## GePb4 (R-3m)
DFT-PBEsol results
remark: without LO-TO splitting
highest optical phonon frequency at Γ: 161 cm^-1

## nickelous oxide, sheet, +2% biaxial strain in its plane
MS2 results
vacuum work function: 4.84 eV

## NiCoIn (P63/mmc), at 16 GPa
DFT-PBE results
DOS near EF (about ±0.2 eV): 1.015 states/eV per atom
spin polarisation near the Fermi level: -16.32 %

## 8H-carborundum (P63mc), started as P63mc (form 1)
PET-OMat-S (machine-learned potential) results
ΔEf: -0.26 eV/atom
experiment: SiC (β, cubic, F-43m): formation enthalpy = -65.3 kJ/mol (298 K)

## Sn2SiC (R3m)
DFT (LDA) results
DOS near EF (about ±0.2 eV): 0.392 states/eV per atom
average Fermi velocity: 7.564 10⁵ m/s

## LaAgO2 (R-3m), +2% uniaxial strain along [0001]
DFT (LDA) results
lowest q = 0 optical phonon frequency ν_opt (minus sign if imaginary): 87.13 cm^-1

## CaPbHf2O6 (Amm2)
SevenNet-0 (machine-learned potential) results
remark: without LO-TO splitting
highest optical phonon frequency at Γ: 758 cm^-1

## t-lanthanum orthoniobate, +3% shear strain between [110] and [001]
DFT-PBE results
mean NN distance: 1.978 angstrom
distance from niobium to the closest atom in its first coordination shell: 1.873 angstrom
distance from niobium to the furthest atom in its first coordination sphere: 1.877 angstrom

## wurtzite InN (P63mc), +3% uniaxial strain along [0001]
DFT-r2SCAN results
lowest q = 0 optical phonon frequency ν_opt (minus sign if imaginary): 85.23 cm^-1

## GeSi5N8 (Pm), -2% biaxial strain in the (010) plane
DFT-PBEsol results
directionally averaged hole effective mass (harmonic mean): 1.006 m0
strain energy: 14.61 meV/atom
average in-plane stress (σxx + σyy)/2 (tensile > 0): -10.81 GPa

## BiAs (P63mc)
DFT-PBE results
ΔEf: 0.09 eV/atom

## MnPt4Ni3 (P4mm)
PET-OMat-S (machine-learned potential) results
VRH shear modulus G: 75.56 GPa
VRH Young's modulus: 198.3 GPa
C11: 255.6 GPa
C12: 156.1 GPa
C13: 136.9 GPa
C33: 222.2 GPa

## Mg2ZnSTe2 (P3m1)
DFT-PBEsol results
calculated E_gap: 0.50 eV

## manganese monotelluride (Cmcm), -1% uniaxial strain along [010]
DFT-PBEsol results
remark: doubtful: the cell may not be fully relaxed
a: 3.903 angstrom
c-axis lattice parameter: 5.792 angstrom
crystal density: 7.334 g/cc
mean NN distance: 2.732 angstrom
distance from manganese to the closest atom in its first coordination shell: 2.732 angstrom
distance from manganese to the furthest atom in its first coordination sphere: 2.896 angstrom
experiment: unstrained MnTe (hexagonal, P63/mmc): density = 6 g/cm³ (298 K)

## Ge2Sn5C (Pm)
DFT-PBE results
mean atomic volume: 27.9 Å³/atom

## Cu8O3S (P-42m)
DFT-PBE results
electron band mass: 0.37 m0

## Se (P3121)
PBE+D3(BJ) results
a: 4.060 angstrom
c-axis lattice parameter: 5.136 angstrom
crystal density: 5.367 g/cc
mean NN distance: 2.445 angstrom
distance from selenium to the closest atom in its first coordination shell: 2.445 angstrom
distance from selenium to the furthest atom in its first coordination sphere: 2.445 angstrom
experiment: a = 4.364, c = 4.959 Å (trigonal A8, 298 K), density = 4.82 g/cm³ (298 K)

## KLaHf2O6 (Fm-3m), at 8 GPa
PET-OMAD-S (machine-learned potential) results
mean atomic volume: 13.2 Å³/atom

## ScPO4 (I-4)
PBE+D3(BJ)-ATM results
lowest q = 0 optical phonon frequency ν_opt (minus sign if imaginary): 60.07 cm^-1

## Cu3Au-type TaIr3
DFT-PBEsol results
DOS near EF (about ±0.2 eV): 0.370 states/eV per atom
average Fermi velocity: 5.988 10⁵ m/s

## KSr2AsBr2 (P-6m2)
DFT-PBEsol results
directionally averaged hole effective mass (harmonic mean): 0.979 m0
VRH shear modulus G: 13.70 GPa
VRH Young's modulus: 34.83 GPa
C11: 45.96 GPa
C12: 20.75 GPa

## Zn2SeS (P3m1), P3m1 order with 38% unlike pairs
DFT-PBEsol results
total energy minus that of the P3m1 configuration in which 25% of pairs are unlike: 0.071 meV/atom

## ordered Sn0.25Ge0.75Se (Pm), -3.6% uniaxial strain along [010]
GW (G0W0@PBE) results
calculated Eg^dir: 1.025 eV

## IrCrO4 (Cmmm)
DFT-PBE results
remark: not the ground state
calculated E_gap: 0.00 eV